Computed values

La2FeO4 in Fmmm by r²SCAN → magnetic moment 0.52 μB/atom